- MnBPb in P2_1/m, #11: PET-OMat-S (machine-learned potential) polycrystalline shear modulus in the Voigt-Reuss-Hill approximation 16.71 GPa, Young's modulus E in the Hill approximation 45.05 GPa, Poisson's ratio (Voigt–Reuss–Hill average) 0.348, speed of sound (longitudinal, polycrystalline) 2.825 km s⁻¹, speed of sound (shear waves, polycrystal) 1.364 km s⁻¹, elastic Debye temperature θ_D 178.2 K
- Fe4PtNi3 in C2/m, #12: SevenNet-0 (machine-learned potential) polycrystalline shear modulus in the Voigt-Reuss-Hill approximation 50.08 GPa, Young's modulus E in the Hill approximation 134.7 GPa, Poisson's ratio (Voigt–Reuss–Hill average) 0.345, speed of sound (longitudinal, polycrystalline) 4.499 km s⁻¹, speed of sound (shear waves, polycrystal) 2.188 km s⁻¹, elastic Debye temperature θ_D 321.5 K